DFT results

r2SCAN+DMFT at 600 K predicts that RuSb2O6 (P4_2/mnm) (double counting: following, bands: r2scan, kelvin: 600) has a minimum of the magnetic-ion character at the VBM and at the CBM (DMFT, 0 if gapless or if the gap is set by a wide band) of 0.00 %.
r2SCAN+U+rVV10 gives LiV6OF23 (Cm) a max. atomic moment of 0.75 μ_B, a saturation magnetisation μ_0M_s of 0.00 T and a FM stabilisation energy against the most favourable competing order of -43 meV per magnetic atom.